[PBEsol on r2SCAN+rVV10 geometries] a shorted capacitor of wurtzite Al0.67Sc0.33N (0001) between Pt(111) electrodes, 8 cation planes thick, ordered alloy with zigzag chains of the rarer cation, fcc Pt strained to fit the film, abrupt single-domain model, with Ga in place of all the outermost cations at its top interface, polarized toward the top interface (remark: the same calculation in HSE06 missed its lab check): electron SBH at the interface on the tail side of the polarization vector = 1.47 eV, Φn (P pointing toward the interface) = 1.92 eV, hole injection barrier at the electrode from which the polarization points away = 1.33 eV, depth of the valence-band maximum below the electrode Fermi level (P toward the interface) = 0.88 eV
[RPBE on r2SCAN+rVV10 geometries] ferroelectric o-phase (Pca21) Hf0.5Zr0.5O2 (001) layer between two grounded Ti-terminated TiN (111) contacts, ordered-alloy film of 8 cation layers, rocksalt TiN strained to the film lattice, monodomain with sharp interfaces, P relative to cubic fluorite, 1/2 F added per outermost cation at the top interface, P directed away from the top electrode (remark: the same calculation in HSE06 missed its lab check): electron SBH at the interface on the tail side of the polarization vector = 0.59 eV, Φn (P pointing toward the interface) = 0.32 eV
[RPBE on r2SCAN+rVV10 geometries] Mo/o-Hf0.5Zr0.5O2/Mo stack in short circuit ((001)-oriented Pca2_1 film, (110)-oriented metal), 8 cation monolayers, chemically ordered alloy, epitaxially strained bcc Mo, ideal abrupt monodomain, nonpolar reference cubic fluorite, Ta substituted for the electrode metal in the plane next to the film at the top interface, P pointing toward the bottom, away from the top interface (remark: the same calculation in HSE06 missed its lab check): electron SBH at the interface on the tail side of the polarization vector = 1.14 eV, Φn (P pointing toward the interface) = 1.33 eV, hole injection barrier at the electrode from which the polarization points away = 3.02 eV, depth of the valence-band maximum below the electrode Fermi level (P toward the interface) = 2.83 eV
[TASK on r2SCAN+rVV10 geometries] wurtzite Al0.67Sc0.33N(0001) capacitor with short-circuited Mo(110) electrodes, 8 cation planes thick, ordered alloy with zigzag chains of the rarer cation, bcc Mo strained to fit the film, abrupt single-domain model, with Pt in place of the metal of the electrode's first plane at its top interface, polarized toward the top interface (remark: the same calculation in HSE06 missed its lab check; an electrode reconstructed): electron SBH at the interface on the tail side of the polarization vector = 1.36 eV, Φn (P pointing toward the interface) = 2.00 eV, hole injection barrier at the electrode from which the polarization points away = 2.64 eV, depth of the valence-band maximum below the electrode Fermi level (P toward the interface) = 2.00 eV
[r2SCAN+rVV10] shorted capacitor of wurtzite Al0.67Sc0.33N (0001) on Mo(110) and under Ti-ended TiN(111), 8 cation planes thick, ordered alloy with zigzag chains of the rarer cation, bcc Mo and rock-salt TiN strained to fit the film, abrupt single-domain model, polarized away from the top interface (remark: the same calculation in HSE06 missed its lab check; the top electrode is strained by up to 5.6%): electron SBH at the interface on the tail side of the polarization vector = 0.68 eV, Φn (P pointing toward the interface) = 1.45 eV, hole injection barrier at the electrode from which the polarization points away = 2.68 eV, depth of the valence-band maximum below the electrode Fermi level (P toward the interface) = 1.91 eV
[spin-polarized r2SCAN+rVV10 on geometries relaxed without spin] t-PbZr0.5Ti0.5O3(001) (space group P4mm) between Co-terminated CoAl(001) electrodes in short circuit, 16 cation planes thick, ending in (Zr,Ti)O2 below and PbO above, ordered alloy, CsCl-type CoAl strained to fit the film, abrupt single-domain model, polarized toward the top interface (remark: the same calculation in HSE06 missed its lab check; sensitive to spin): electron SBH at the interface on the tail side of the polarization vector = 1.12 eV, Φn (P pointing toward the interface) = 0.50 eV, hole injection barrier at the electrode from which the polarization points away = 1.70 eV, depth of the valence-band maximum below the electrode Fermi level (P toward the interface) = 2.32 eV
[RPBE on r2SCAN+rVV10 geometries] wurtzite AlN(0001) capacitor with short-circuited Pt(111) electrodes, 8 cation planes thick, fcc Pt strained to fit the film, abrupt single-domain model, with 1/3 H added for each outermost cation at its top interface, polarized away from the top interface (remark: the same calculation in HSE06 missed its lab check; an electrode reconstructed): electron SBH at the interface on the tail side of the polarization vector = 2.93 eV, Φn (P pointing toward the interface) = 3.03 eV, hole injection barrier at the electrode from which the polarization points away = 1.41 eV, depth of the valence-band maximum below the electrode Fermi level (P toward the interface) = 1.31 eV
[r2SCAN+rVV10] short-circuited Ti/wz-Al0.86Sc0.14N/Ti heterostructure with all layers (0001)-oriented, 8 cation monolayers, zigzag-chain minority-cation order, hcp Ti epitaxially strained to the film, single-domain state (remark: the same calculation in HSE06 missed its lab check; an interface reacted): electron SBH at the interface on the tail side of the polarization vector = 0.80 eV, Φn (P pointing toward the interface) = 1.93 eV, hole injection barrier at the electrode from which the polarization points away = 3.11 eV, depth of the valence-band maximum below the electrode Fermi level (P toward the interface) = 1.98 eV
[RPBE on r2SCAN+rVV10 geometries] polar orthorhombic Hf0.5Zr0.5O2(111) thin film (space group Pca2_1) with rhodium (111) top and bottom electrodes shorted together, 6 cation planes thick, ordered alloy, fcc Rh strained to fit the film, abrupt single-domain model, polarization counted from cubic fluorite, with 1 O added for each outermost cation at its top interface, polarized toward the top interface (remark: the same calculation in HSE06 missed its lab check): electron SBH at the interface on the tail side of the polarization vector = 1.96 eV, Φn (P pointing toward the interface) = 2.66 eV, hole injection barrier at the electrode from which the polarization points away = 2.19 eV, depth of the valence-band maximum below the electrode Fermi level (P toward the interface) = 1.49 eV
[PBEsol on r2SCAN+rVV10 geometries] a shorted capacitor of wurtzite ZnO (0001) between Hf-ended HfN(111) electrodes, 8 cation planes thick, rock-salt HfN strained to fit the film, single domain (remark: the same calculation in HSE06 missed its lab check; an interface reacted; sensitive to the k-mesh; a band edge is near the Fermi level in r2SCAN+rVV10, so carriers may spill into the film): electron SBH at the interface on the tail side of the polarization vector = -0.41 eV, Φn (P pointing toward the interface) = -0.57 eV, hole injection barrier at the electrode from which the polarization points away = 1.12 eV, depth of the valence-band maximum below the electrode Fermi level (P toward the interface) = 1.28 eV
[PBEsol on r2SCAN+rVV10 geometries] W/o-Hf0.5Zr0.5O2/W stack in short circuit ((001)-oriented Pca2_1 film, (110)-oriented metal), 8 cation layers thick, ordered alloy, bcc W strained to match the film, abrupt interfaces, single domain, polarization relative to cubic fluorite, 1/2 extra F per outermost cation at the top interface, P pointing toward that interface (remark: the same calculation in HSE06 missed its lab check): Φn (P pointing toward the interface) = 1.88 eV
[TASK on r2SCAN+rVV10 geometries] Ru/o-ZrO2/Ru stack in short circuit ((111)-oriented Pca2_1 film, (0001)-oriented metal), 6 cation planes thick, hcp Ru strained to fit the film, abrupt single-domain model, polarization counted from cubic fluorite, with 1 O removed for each outermost cation at its top interface, polarized toward the top interface (remark: the same calculation in HSE06 missed its lab check): electron SBH at the interface on the tail side of the polarization vector = 1.83 eV, Φn (P pointing toward the interface) = 1.40 eV, hole injection barrier at the electrode from which the polarization points away = 3.24 eV, depth of the valence-band maximum below the electrode Fermi level (P toward the interface) = 3.68 eV
[HSE06 band edges on the r2SCAN+rVV10 line-up] short-circuited Ru/wz-Al0.67Sc0.33N/Ru heterostructure with all layers (0001)-oriented, abrupt-interface single-domain model, film of 10 cation layers, zigzag-chain ordering of the minority cation, hcp Ru coherently strained to the film (remark: this method missed its lab check): electron SBH at the interface on the tail side of the polarization vector = 1.77 eV, Φn (P pointing toward the interface) = 2.09 eV, hole injection barrier at the electrode from which the polarization points away = 2.47 eV, depth of the valence-band maximum below the electrode Fermi level (P toward the interface) = 2.15 eV
[spin-polarized r2SCAN+rVV10 on geometries relaxed without spin] a shorted capacitor of wurtzite Ga0.67Sc0.33N (0001) between Pd(111) electrodes, 8 cation planes thick, ordered alloy with zigzag chains of the rarer cation, fcc Pd strained to fit the film, abrupt single-domain model (remark: the same calculation in HSE06 missed its lab check): electron SBH at the interface on the tail side of the polarization vector = 2.25 eV, Φn (P pointing toward the interface) = 2.09 eV, hole injection barrier at the electrode from which the polarization points away = 1.23 eV, depth of the valence-band maximum below the electrode Fermi level (P toward the interface) = 1.39 eV
[r2SCAN+rVV10] a shorted capacitor of tetragonal (P4mm) KNbO3 (001) between Ir-ended IrAl(001) electrodes, 16 cation planes thick, ending in NbO2 below and KO above, CsCl-type IrAl strained to fit the film, abrupt single-domain model, polarized toward the top interface, reached by spontaneous reversal from the opposite polarity (remark: the same calculation in HSE06 missed its lab check; the electrode is strained by up to 6.1%; sensitive to the k-mesh; carriers spilled into the film in r2SCAN+rVV10, so barriers and fields reflect a pinned band edge, not the interface): electron SBH at the interface on the tail side of the polarization vector = 0.13 eV, Φn (P pointing toward the interface) = -0.30 eV, hole injection barrier at the electrode from which the polarization points away = 1.85 eV, depth of the valence-band maximum below the electrode Fermi level (P toward the interface) = 2.28 eV
[r2SCAN+rVV10] hexagonal wurtzite Al0.67Sc0.33N(0001) slab between the Ti-terminated (111) surfaces of two TiN electrodes shorted together, 8 cation planes thick, ordered alloy with zigzag chains of the rarer cation, rock-salt TiN strained to fit the film, abrupt single-domain model, with Hf in place of all the outermost cations at its top interface, polarized away from the top interface (remark: the same calculation in HSE06 missed its lab check; the electrode is strained by up to 5.6%): electron SBH at the interface on the tail side of the polarization vector = 0.79 eV, Φn (P pointing toward the interface) = 1.83 eV, hole injection barrier at the electrode from which the polarization points away = 2.64 eV, depth of the valence-band maximum below the electrode Fermi level (P toward the interface) = 1.60 eV
[TASK on r2SCAN+rVV10 geometries] a shorted capacitor of tetragonal (P4mm) PbZr0.5Ti0.5O3 (001) between Ir(001) electrodes, 17 cation planes thick, ending in PbO, ordered alloy, fcc Ir strained to fit the film, abrupt single-domain model (remark: the same calculation in HSE06 missed its lab check): electron SBH at the interface on the tail side of the polarization vector = 1.67 eV, Φn (P pointing toward the interface) = 1.76 eV, hole injection barrier at the electrode from which the polarization points away = 1.73 eV, depth of the valence-band maximum below the electrode Fermi level (P toward the interface) = 1.65 eV
[TASK on r2SCAN+rVV10 geometries] Ru/o-Hf0.5Zr0.5O2/Ru stack in short circuit ((111)-oriented Pca2_1 film, (0001)-oriented metal), 6 cation layers thick, ordered cation sublattice, hcp Ru matched to the film's in-plane cell, single-domain model with abrupt interfaces, polarization taken relative to cubic fluorite, W-substituted first electrode plane at the top interface, polarization pointing toward that interface (remark: the same calculation in HSE06 missed its lab check; the film became distorted at an interface): electron SBH at the interface on the tail side of the polarization vector = 2.11 eV, Φn (P pointing toward the interface) = 1.52 eV, hole injection barrier at the electrode from which the polarization points away = 3.21 eV, depth of the valence-band maximum below the electrode Fermi level (P toward the interface) = 3.79 eV
[PBEsol with a finer k-mesh on r2SCAN+rVV10 geometries] Ru/o-HfO2/Ru stack in short circuit ((111)-oriented Pca2_1 film, (0001)-oriented metal), thickness 8 cation layers, hcp-Ru strained to the film's in-plane lattice, single domain, abrupt interfaces, cubic fluorite as the polarization reference (remark: the same calculation in HSE06 missed its lab check): electron SBH at the interface on the tail side of the polarization vector = 1.82 eV, Φn (P pointing toward the interface) = 2.04 eV, hole injection barrier at the electrode from which the polarization points away = 2.55 eV, depth of the valence-band maximum below the electrode Fermi level (P toward the interface) = 2.33 eV
[PBEsol with a finer k-mesh on r2SCAN+rVV10 geometries] polar orthorhombic Hf0.5Zr0.5O2(111) thin film (space group Pca2_1) with platinum (111) top and bottom electrodes shorted together, 6 cation planes thick, ordered alloy, fcc Pt strained to fit the film, abrupt single-domain model, polarization counted from cubic fluorite, with 1/2 O removed and 1/2 N added for each outermost cation at its top interface, polarized away from the top interface (remark: the same calculation in HSE06 missed its lab check): electron SBH at the interface on the tail side of the polarization vector = 1.80 eV, Φn (P pointing toward the interface) = 2.03 eV, hole injection barrier at the electrode from which the polarization points away = 2.23 eV, depth of the valence-band maximum below the electrode Fermi level (P toward the interface) = 2.00 eV